DFT results

Calculations on ordered Mg0.5Zn0.5O (R-3m) with HSE06+BSE yield a refractive index at 589 nm with excitons of 2.024. With r²SCAN, we obtain for BaCrNiAs2 (I-4m2) (pressurized to 8 GPa) (remark: doubtful) a net magnetic moment of 0.40 μB per atom. With GGA-PBEsol, we obtain for Ag3NbS2TeSe (Cm) a lowest optical phonon at the zone centre (negative if imaginary) of 44.56 cm⁻¹, a mean electronic relative permittivity of 6.294 and a long-wavelength refractive index (mean over directions) of 2.509. Calculations on TaVGa (Imma) with HSE yield a computed band gap of 0.00 eV. With r²SCAN, we obtain for Mg3Cd2O5 (C2/m) (on the lattice of Mg3Zn2O5) a mean distance to the nearest neighbour of 2.062 Å and a mean distance from the Cd site to its 6 nearest neighbours of 2.212 Å. Calculations on PtPdCoNi (Imma) with r²SCAN yield a mean distance from Co to its 12 nearest neighbours of 2.660 Å. With GGA-PBEsol, we obtain for ordered Al0.5In0.5Sc (P4/mmm) (remark: doubtful: differences from other cells or methods may come from unequal k-meshes, smearings or other settings; without LO-TO splitting) a highest zone-center phonon frequency of 280 cm⁻¹. Calculations on CsMnSe2 (I-4m2) with GGA-PBEsol yield a density of states within about 0.2 eV of the Fermi level of 0.520 states/eV per atom, a mean Fermi velocity of 2.928 10⁵ m/s, a spin polarisation near the Fermi level of 99.92 % and a largest spin moment on one atom of 3.632 μB. Calculations on MgCd2S3 (P-3m1) (+4.5% isotropic strain within the (0001) plane) with AM05 (remark: without LO-TO splitting) yield a highest zone-center phonon frequency of 284 cm⁻¹. With HSE, we obtain for BaAs3 (P2_1/c) a computed band gap of 1.60 eV. Calculations on ordered CdBeS0.5Se1.5 (P3m1) with SevenNet-0 (machine-learned potential) yield a shear modulus (Hill average) of 19.07 GPa, a Young's modulus (Hill average) of 51.64 GPa, an elastic constant C11 of 83.47 GPa, an elastic constant C12 of 44.09 GPa, an elastic constant C13 of 40.74 GPa and an elastic constant C33 of 116.8 GPa. Calculations on Ga3PAsSb (C222_1) with PBE0+SOC yield a volume of 23.7 Å³ per atom.